DFT results

Calculations on GePt3 [P6_3/mmc] (on the lattice of Ni3Ge) with GGA-PBEsol yield a density of states within about 0.2 eV of the Fermi level of 0.438 states/eV per atom. Calculations on Pt2Si3 [P6_3/mmc] (+1% biaxial strain in the (10-10) plane) with r²SCAN yield a density of states within about 0.2 eV of the Fermi level of 0.259 states/eV per atom, an energy relative to the unstrained cell of 2.562 meV/atom and a mean in-plane stress, positive in tension of 2.582 GPa.